TaRuRhGa (space group F-43m), on the lattice of ZrRuRhGa by DFT (r2SCAN) => mean distance to the nearest neighbour 2.713 Å, mean distance from the Ta site to its 8 nearest neighbours 2.713 Å
In3GaSb4 (space group No. 38) by DFT (PBEsol) (remark: without LO-TO splitting) => top optical phonon 193 cm⁻¹
Ba3SSe2 (space group No. 71) by DFT (PBEsol) => energy of formation -2.09 eV per atom
Rb2PdH6 (space group No. 225) by DFT (r2SCAN) => volume 17.2 Å³ per atom
CsSrCO3F (space group No. 187), (11-20) biaxial strain, ε = +0.75% by PBEsol+D3(BJ) => volume 16.9 Å³ per atom
Rb3K3Te2SSe3 (space group No. 146) by DD-RSH-CAM => computed band gap 2.72 eV
RhZnCu4 (space group No. 216) by DFT (r2SCAN) => volume 12.4 Å³ per atom
MgZn2In2O6 (space group R3m) by DFT (r2SCAN) (remark: without LO-TO splitting) => top optical phonon 705 cm⁻¹